Computed values

crystal & space group & system & theory & result & experimental value \\
\hline
Hf3N4 & Pbam & - & r²SCAN & mass per unit volume 11.84 g/cm3; cohesive energy 7.34 eV/atom & Hf3N4 (cubic (c-Hf3N4), I-43d): density = 13.06 g/cm³ \\
MnW7O24 & P-1 & - & r²SCAN+U & mass per unit volume 6.83 g/cm3; energy relative to competing phases 91 meV per atom & - \\
tetragonal Mo3Si4 & #139 & - & r²SCAN & mass per unit volume 6.94 g/cm3; energy relative to competing phases 34 meV per atom; cohesive energy 5.48 eV/atom; density of states at the Fermi level 0.24 per eV per atom & - \\
Sn(SO4)F2 & P21/c & - & r²SCAN+rVV10 & mass per unit volume 3.88 g/cm3; energy relative to competing phases 31 meV per atom; cohesive energy 4.30 eV/atom & - \\
FeGaBSe4 & I-4 & - & r²SCAN & mass per unit volume 4.85 g/cm3; energy relative to competing phases 81 meV per atom; cohesive energy 3.78 eV/atom & - \\
trigonal Cu3RbS2 & #164 & - & r²SCAN & mass per unit volume 3.77 g/cm3; energy relative to competing phases -25 meV per atom; cohesive energy 3.66 eV/atom & - \\
triclinic Nb12Ga3MnO35F & #1 & - & r²SCAN & mass per unit volume 5.27 g/cm3; energy relative to competing phases 81 meV per atom; cohesive energy 6.33 eV/atom & - \\
monoclinic CsB4C2N3 & #15 & - & r²SCAN & mass per unit volume 2.62 g/cm3; cohesive energy 6.43 eV/atom & - \\
orthorhombic MgNaPO4 & #62 & - & r²SCAN & mass per unit volume 3.16 g/cm3; energy relative to competing phases -16 meV per atom; cohesive energy 5.21 eV/atom & - \\
SmTlSi & Cmcm & - & r²SCAN+rVV10 & mass per unit volume 8.73 g/cm3; energy relative to competing phases 71 meV per atom; density of states at the Fermi level 0.49 per eV per atom & - \\
trigonal CuPd2 & #164 & - & r²SCAN & mass per unit volume 10.99 g/cm3; energy relative to competing phases 24 meV per atom; cohesive energy 4.08 eV/atom; density of states at the Fermi level 1.09 per eV per atom & - \\
monoclinic Nb28Ba7O43 & #10 & - & r²SCAN & mass per unit volume 6.93 g/cm3; energy relative to competing phases 31 meV per atom; cohesive energy 6.72 eV/atom; density of states at the Fermi level 0.23 per eV per atom & - \\
triclinic W6AgLa6Ca2Ba6O36 & #2 & - & r²SCAN+U+rVV10 & mass per unit volume 7.31 g/cm3; energy relative to competing phases 19 meV per atom & - \\
orthorhombic Sn2Se3 & #62 & - & r²SCAN+rVV10 & mass per unit volume 5.64 g/cm3; energy relative to competing phases 32 meV per atom; cohesive energy 3.43 eV/atom & - \\
monoclinic InCsSe2 & #10 & spin-unpolarized & r²SCAN+rVV10 & mass per unit volume 4.68 g/cm3; cohesive energy 3.21 eV/atom & - \\
triclinic Ge8Se7S & #2 & - & r²SCAN+D4 & mass per unit volume 5.12 g/cm3; energy relative to competing phases 20 meV per atom & - \\
orthorhombic ZrHf2N & #65 & - & r²SCAN & mass per unit volume 10.88 g/cm3; energy relative to competing phases 6 meV per atom; cohesive energy 6.88 eV/atom; density of states at the Fermi level 0.40 per eV per atom & - \\
Mn3(AsO4)2 & P21/c & - & r²SCAN+U & mass per unit volume 4.29 g/cm3; energy relative to competing phases 10 meV per atom & - \\
tetragonal ZnCdGe2As4 & #121 & - & HSE & mass per unit volume 5.37 g/cm3; energy relative to competing phases 57 meV per atom & - \\
orthorhombic Nb2B3Sb & #65 & - & r²SCAN & mass per unit volume 6.68 g/cm3; energy relative to competing phases 91 meV per atom; cohesive energy 6.26 eV/atom; density of states at the Fermi level 0.24 per eV per atom & - \\
Hf2V4Al3C3 & C2/c & - & r²SCAN & mass per unit volume 7.21 g/cm3; energy relative to competing phases -28 meV per atom; cohesive energy 6.12 eV/atom; density of states at the Fermi level 0.50 per eV per atom & - \\
Zn3InAl5Se12 & C2 & - & r²SCAN+rVV10 & mass per unit volume 4.53 g/cm3; energy relative to competing phases 19 meV per atom; cohesive energy 3.72 eV/atom & - \\
Ag & Pmm2 & no spin & r²SCAN+rVV10 & mass per unit volume 10.21 g/cm3; cohesive energy 3.11 eV/atom; density of states at the Fermi level 0.249 per eV per atom & Ag (Fm-3m): density = 10.5 g/cm³ (bulk); Ag (fcc, Fm-3m): cohesive energy = 284.6 kJ/mol \\
trigonal HfSc8B12N2F & #164 & - & r²SCAN & mass per unit volume 4.71 g/cm3; cohesive energy 6.41 eV/atom; density of states at the Fermi level 0.282 per eV per atom & - \\
tetragonal ZnK2P2O7 & #136 & - & r²SCAN & mass per unit volume 3.02 g/cm3; cohesive energy 4.87 eV/atom & - \\
trigonal Ge17Se2 & #164 & - & r²SCAN+rVV10 & mass per unit volume 5.29 g/cm3; energy relative to competing phases 26 meV per atom; cohesive energy 3.94 eV/atom & - \\
rhombohedral ZrHfCN & #160 & - & r²SCAN & mass per unit volume 9.97 g/cm3; energy relative to competing phases 8 meV per atom; cohesive energy 7.66 eV/atom; density of states at the Fermi level 0.23 per eV per atom & - \\
cubic ZnCd3S4 & #215 & - & r²SCAN & mass per unit volume 4.63 g/cm3; energy relative to competing phases 13 meV per atom; cohesive energy 2.90 eV/atom & - \\
tetragonal BaLi2GeS4 & #121 & - & r²SCAN & mass per unit volume 3.23 g/cm3; energy relative to competing phases -23 meV per atom; cohesive energy 4.07 eV/atom & density = 3.303 g/cm³ (tetragonal, calculated from X-ray cell) \\
cubic Al4Fe12C3 & #229 & - & r²SCAN & mass per unit volume 6.31 g/cm3; energy relative to competing phases 136 meV per atom; cohesive energy 4.93 eV/atom; density of states at the Fermi level 0.45 per eV per atom & - \\
orthorhombic IrCoSi & #62 & - & r²SCAN & mass per unit volume 12.85 g/cm3; energy relative to competing phases 60 meV per atom; cohesive energy 5.93 eV/atom; density of states at the Fermi level 0.58 per eV per atom & - \\
rhombohedral WLi2O4 & #148 & - & r²SCAN & mass per unit volume 4.60 g/cm3; energy relative to competing phases -33 meV per atom; cohesive energy 5.63 eV/atom & - \\